DFT results

Task: estimate the ωB97M-V//ωB97X-D3(BJ) result for bond scission in a free MnI(CO)2 molecule to form MnI(CO) and CO (remark: not checked against measurements).
Answer: bond dissociation energy (BDE) at 0 K 0.65 eV

Task: estimate the ωB97M-V//ωB97X-D3(BJ) result for the gas-phase dissociation SiI(OMe)2 → Si(OMe)2 + I (remark: not checked against measurements).
Answer: bond dissociation energy (BDE) at 0 K 1.10 eV

Task: estimate the PBE0-D3(BJ)//ωB97X-D3(BJ) result for the gas-phase dissociation HtBu-amd → (CH3)2CNC(CH3)NHC(CH3)3 + CH3 (parent molecule: N,N'-di-tert-butylacetamidine) (remark: not checked against measurements).
Answer: bond dissociation energy (BDE) at 0 K 2.92 eV

Q: What does r2SCAN-D4//ωB97X-D3(BJ) give for the gas-phase dissociation MeSO3H → CH3SO2 + OH (parent molecule: methanesulfonic acid) (remark: not checked against measurements)?
A: The bond dissociation energy (BDE) at 0 K is 3.53 eV.